Computed values

HSE06 gives an O vacancy near the interface of amorphous SiO2 on amorphous InGaZnO4 (model 2) (3.2 Å into the amorphous InGaZnO4 from interface 1) (remark: one site in one model; shallow levels aren't counted; the defect moves or rebonds away from this site; a lower state of another sort isn't counted; a lower structure may be missing) a thermodynamically stable charge state for all Fermi levels in the gap of amorphous InGaZnO$_{4}$ of 2 e.